Within DFT (r2SCAN), GeY (space group P6₃/mmc) (started as wurtzite) is found to have a ρ_calc of 4.237 g/cm3, a ⟨dNN⟩ of 2.875 Å, a lattice parameter along the a axis of 5.043 Å, a c-axis lattice parameter of 5.749 Å and a shortest interatomic distance involving Y of 2.875 Å.
Within DFT (r2SCAN), Ba₄SSb₂ (space group I4/mmm) is found to have a ρ_calc of 4.454 g/cm3, a ⟨dNN⟩ of 3.159 Å, a lattice parameter along the a axis of 5.810 Å, a c-axis lattice parameter of 18.23 Å and a mean distance d_avg of the 2 nearest atoms from the Ba site of 3.127 Å.